r2SCAN predicts that Al10Cu3Fe14Si (Pmm2) has a formation energy of -0.18 eV per atom.